Formula	Space group	Functional	Calculated band gap [eV]
HgAsP	P3m1	DFT-r2SCAN	0.0